First-principles data

1. Bi4As2Se3 (space group P-3m1): r2SCAN+rVV10 average Bader volume per Bi atom 25.2 Å^3, average Bader volume per As atom 27.8 Å^3, average Bader volume per Se atom 31.9 Å^3
2. RhIr2Ga8 (space group C2/m): r²SCAN average Bader volume per Rh atom 18.4 Å^3, average Bader volume per Ir atom 21.5 Å^3, average Bader volume per Ga atom 15.0 Å^3
3. Fe5NiAl6 (space group Cmmm): r²SCAN average Bader volume per Fe atom 17.0 Å^3, average Bader volume per Ni atom 16.9 Å^3, average Bader volume per Al atom 8.2 Å^3
4. CaMnGa4 (space group Pmma): r²SCAN average Bader volume per Ca atom 14.0 Å^3, average Bader volume per Mn atom 14.5 Å^3, average Bader volume per Ga atom 20.1 Å^3